Computed values

a-SiO₂ slab with 4.1 surface OH per nm², tetraisopropoxohafnium adsorbed, supercell area 1.45 nm², p_gas = 10 Pa by transition-state theory on ωB97M-V//r2SCAN+rVV10 (remark: not checked against measurements; one patch of a glass that a learned potential made; the slab has a lower form) → log10 of the equilibrium site occupancy (fraction of sites) by the intact molecule at 250 °C, neglecting reactions -1.8